With PBEsol, we obtain for 211 MAX phase AlV2C (-1.6% biaxial strain in the (11-20) plane) an average volume per atom of 11.4 Å³/atom.